Formula; Space group; System; Method; Result; experiment
rhombohedral Mg2Ni3Si; R-3m; (21-31) slab, no spin; r²SCAN+rVV10; vacuum work function 3.84 eV; -
hexagonal Zr3Al3C5; P63/mmc; -; r²SCAN; computed band gap 0.00 eV; band gap = 0 eV (metallic, no gap)
double perovskite calcium orthotellurate; -; -; r²SCAN; "mass per unit volume 4.40 g/cm3; energy above the lowest-energy combination of other phases -72 meV per atom; cohesive energy per atom 5.17 eV/atom"; -
hexagonal Li2Mg6Cu; P-62m; -; r²SCAN; "average surface energy γ_avg of the Wulff particle 0.69 J/m²; largest {hkl} Wulff area fraction 52 %; ECS flatness 1; Wulff shape elongation 1.23; sphericity of the Wulff shape 0.93; energy of formation of a 5 nm nanocrystal 0.086 eV/atom"; -
NaAg3TiTe4; P-43m; -; HSE; "computed lowest direct bandgap 2.02 eV; computed band gap including spin-orbit coupling 1.74 eV"; -
orthorhombic CaPdSn; Pnma; (201) slab; r²SCAN; vacuum work function 3.49 eV; -
monoclinic Ti15Sn8GeO48; C2; -; r²SCANh; magnetic moment 0.00 μB per atom; -
orthorhombic BiP5; Cmc21; -; r²SCAN+rVV10; "mass per unit volume 4.35 g/cm3; energy above the lowest-energy combination of other phases 81 meV per atom; cohesive energy per atom 3.30 eV/atom"; -
WPt2; Immm; (015) surface; RPBE; vacuum work function 5.13 eV; -
Sr2Bi2S5; Pnma; neutral S vacancy; HSE06+D3; change in net spin moment caused by a single vacancy 0.00 μB; -
ZrVN; P4/nmm; (001) surface; r²SCAN; E_ad (intact H2, r2SCAN) -0.13 eV; -
monoclinic ZrVO4; P2/c; -; r²SCAN; atomic volume 10.4 Å^3/atom; -